- CaGe2P2 in R-3m: rev-vdW-DF2 density of states within about 0.4 eV of the Fermi energy 0.115 states/eV per atom
- SrSc2S3O in Cmc21: MACE-MPA-0 (machine-learned potential) GH 33.02 GPa, VRH-averaged elastic modulus E 84.57 GPa, highest zone-center phonon frequency of the computed cell 461.1 cm⁻¹, mixing energy relative to SrSc₂O₄ and SrSc₂S₄ in the Cmcm structure 67.75 meV/atom, VRH Poisson's ratio 0.281, isotropic aggregate VP 5.580 km s⁻¹
- Ca₂AlO₄ in No. 139, substitutional Si on the Al site, 1 in every 5 substituted: DFT-r2SCAN (remark: doubtful) substitution energy -1.92 eV
- CdHg₂Se₃ in No. 9: DFT-HSE06 theoretical bandgap 0.37 eV